N12 run on chromium hafnium arsenide (CrHfAs2) (No. 164) finished: net moment = 0.00 μB/atom
DFT (r2SCAN) run on lead mercury sulfide (PbHg3S4) (No. 121) (remark: without LO-TO splitting) finished: top optical phonon = 269 cm-1
DFT-PBEsol run on In2Al2N3Sb (No. 6), +3% equibiaxial strain in (100) finished: lowest optical phonon at the zone centre (negative if imaginary) = 63.23 cm⁻¹
MACE-MPA-0 (machine-learned potential) run on Ba6Se3Te2S (No. 12) finished: transverse speed of sound in a polycrystal = 2.117 km/s, elastic Debye temperature = 206.5 K
PBE0 run on magnesium cadmium mercury selenide (MgCdHg2Se4) (No. 121) finished: bulk modulus = 50 GPa
DFT-PBEsol run on Na2InAlSe2S2 (No. 5) finished: mean electron mass = 0.26 m_e
DFT (r2SCAN) run on cubic rubidium magnesium chloride, +0.5% equibiaxial strain in (110) finished: density = 2.842 g/cm³, mean distance to the nearest neighbour = 2.712 Å, shortest distance from Rb to its first shell of neighbours = 3.528 Å, longest distance from Rb to its first shell of neighbours = 3.557 Å, strain normal to the (110) plane = -0.321 %; vs measured: unstrained RbMgCl3 (6H, P63/mmc): density = 2.77 g/cm³ (single crystal)
hybrid DFT (HSE06) run on Zr-Mo-Au compound Zr2MoAu (No. 225) finished: volume = 18.9 Å³/atom
PBEsol+D3 run on AsNO (No. 145) finished: volume = 12.8 Å³/atom
DFT-PBEsol run on strontium calcium gold phosphide (SrCaAuP) (No. 216) finished: volume = 23.7 Å³/atom
DFT-PBEsol run on La-Y-Pt-Zn compound LaYPtZn (No. 38) finished: calculated band gap = 0.00 eV
PET-OMAD-S (machine-learned potential) run on LaRh2Si2N (I4/mmm), +4.5% biaxial strain in the (100) plane (remark: without LO-TO splitting) finished: top optical phonon = 814 cm-1
hybrid DFT (HSE06) run on Zr-V-Al compound ZrVAl2 (No. 139) finished: lowest optical phonon at the zone centre (negative if imaginary) = -44.16 cm⁻¹
PET-OMAD-S (machine-learned potential) run on tungsten niobium silicide (W2NbSi6) (No. 69) finished: energy of formation = -0.49 eV/atom
hybrid DFT (HSE06) run on cesium rubidium lithium bromide (CsRbLi4Br6) (No. 12), in the unit cell of CsRbLi4Cl6 finished: calculated smallest direct gap = 5.954 eV
DFT-PBEsol run on Cd3Sn3S4Se2 (P3m1) (remark: without LO-TO splitting) finished: top optical phonon = 240 cm-1